Computed values

[r2SCAN+U] triclinic VLiTe2O9 [No. 2]: total magnetic moment per atom = 0.0 μB per atom
[r²SCAN] orthorhombic Mn3Ba2AsP3 [No. 44]: total magnetic moment per atom = 0.0 μB per atom
[PBE] PtP [P63/mmc]: total magnetic moment per atom = 0.0 μB per atom
[r2SCAN+rVV10] tetragonal V4SeS8I4 [No. 129]: total magnetic moment per atom = 0.0 μB per atom
[r²SCAN] rhombohedral Sn3Rh4Ti2 [No. 166]: total magnetic moment per atom = 0.2 μB per atom
[r²SCAN] trigonal YErCl6 [No. 147] (remark: 4f moments left out): total magnetic moment per atom = 0.0 μB per atom
[PBE] tetragonal Fe2SrP4 [No. 139]: total magnetic moment per atom = 0.0 μB per atom
[r²SCAN] tetragonal Mn2NaAsS [No. 109]: total magnetic moment per atom = 0.0 μB per atom
[r²SCAN] trigonal Be2Co3Si [No. 164]: total magnetic moment per atom = 0.0 μB per atom
[r²SCAN] Ba4Sb3 [I-43d]: total magnetic moment per atom = 0.0 μB per atom
[r2SCAN+rVV10] Fr2CsScBr6 [Fm-3m]: total magnetic moment per atom = 0.0 μB per atom
[r²SCAN] monoclinic LiRbB2O4 [No. 4]: total magnetic moment per atom = 0.0 μB per atom